Simulation summary

Crystal, Symmetry, System, Functional, Mean atomic volume [Å^3/atom]
tantalum molybdenum vanadium carbide Ta2MoVC4, C2/m, -, MACE-MPA-0 (machine-learned potential), 10
Au2BC2, I4/mmm, -, SevenNet-l3i5 (machine-learned potential), 14
CoNiSb6, C2/m, -2% biaxial strain in the (001) plane, PET-OMat-S (machine-learned potential), 24
magnesium zinc oxide MgZn2O3, P63mc, -, PBEsol, 12